ZnO:Mo (P63mc, [Mo] = 2.6×10²¹ cm⁻³, 6.25% of Zn sites) (neutral-dopant supercell, cell held at the pristine r2SCAN lattice, mirror-only site symmetry, spin-orbit coupling omitted) was studied in r²SCAN (remark: not checked against measurements; another form is close in energy, and other methods may prefer it), where its band center of the lowest majority-spin Mo d-derived CB state above the valence-band maximum equals 1.19 eV, its bottom of the lowest Mo d level in the majority-spin channel of the conduction band, relative to the valence band maximum equals 1.05 eV, its upper edge of the lowest majority-spin Mo d band in the conduction band, above the VBM equals 1.38 eV, its filling fraction of the lowest majority-spin Mo d level resonant with the conduction band equals 100 % and its percentage of the lowest majority-spin Mo d level in the conduction band residing on Mo equals 74 %.